DFT results

We ran DFT-r2SCAN on thallium antimony telluride (R-3m, rhombohedral) and found that its formation energy is -0.25 eV per atom.

When zinc-blende magnesium selenide (F-43m, cubic) (temperature: 300, mass of: Se, mass: 32.1) is calculated with Boltzmann equation in r²SCAN, with Se's mass set to 32.1, the share of κ_lat due to interband phonon tunnelling at room temperature (r2SCAN, Boltzmann equation, mass substitution on one element) is 0.76 %, the 4-phonon to total scattering rate ratio τ_4ph⁻¹/τ_tot⁻¹ for heat-carrying modes with one element's mass rescaled (phonon BTE, r2SCAN, 300 K) is 12.6 %, the mean free path Λ_50 at which the normalized cumulative κ_lat reaches 0.5 (r²SCAN BTE, one element's mass modified, T = 300 K) is 69.1 nm, the lattice thermal conductivity along the a axis at room temperature from the Boltzmann transport equation in r2SCAN with the atomic mass of one element changed is 30.96 W/m-K, the b-direction κ_ph at room temperature from the Peierls–Boltzmann equation at the r²SCAN level, with one element assigned a different atomic mass is 30.96 W/m-K and the κ_L along c at room temperature (r2SCAN BTE, mass of one atomic species changed) is 30.96 W/m-K.

We ran a photodiode's simulation (drift-diffusion, with HSE06's gap and AMSET on r²SCAN's bands) on orthorhombic magnesium tin nitride (wavelength: 470, thickness: 500, diameter: 20, bias: 1.2, gap: HSE06, bands: semilocal) and found that its photodiode f_3dB is 38.31 GHz, its quantum efficiency under 470 nm illumination is 93 %, its efficiency-bandwidth product is 35.71 GHz and its saturation photocurrent density is 8533.5 A/cm².

When the magnesium tungsten molybdenum nitride Mg3W2Mo3N10 (R3m, rhombohedral) (temperature: 300) is calculated with Boltzmann equation in r²SCAN, the mean phonon Γ/ω at room temperature (r2SCAN BTE) is 0.37 % and the fractional contribution of intermode tunnelling to κ_ph at room temperature from the phonon Boltzmann equation in r2SCAN is 0.29 %.

We ran r²SCAN+rVV10 on Ag2Sn2Ge3P6 (I-42m, tetragonal) and found that its total magnetic moment per atom is 0.00 μB per atom.

When KB18N18(N3) (Pm) is calculated with DFT-HSE06, the computed E_gap is 4.72 eV.

When the chromium boride Cr5B3 (I4/mcm, tetragonal) is calculated with DFT-r2SCAN, the total magnetic moment per atom is 0.00 μB per atom.

We ran time-dependent r²SCAN on the rhenium iridium boride Re6IrB3 (P6_3mc, hexagonal) and found that its TDDFT principal electron energy-loss peak position is 29.2 eV.